Simulation summary

Q: What does optB88-vdW//rev-vdW-DF2 give for atomic I adsorbed on Co/Si-terminated CoSi(100) precovered with 1.3 iPr-amd per nm² (1.56 nm² cell, iPr-amd: N,N'-diisopropylacetamidinate) (remark: the same calculation in rev-vdW-DF2 missed its lab check on clean surfaces)?
A: The adsorption energy (negative values indicate binding) is -2.77 eV.

Q: What does rev-vdW-DF2//r2SCAN+rVV10 give for AlMe2(OiPr) adsorbed on 4H-SiC(0001), with one H on each top Si atom (undissociated, 1.02 molecules/nm²) (remark: not checked against measurements; counts from the monomer, though the vapour can be largely dimers)?
A: The E_ads (negative for stable adsorption) is -0.46 eV.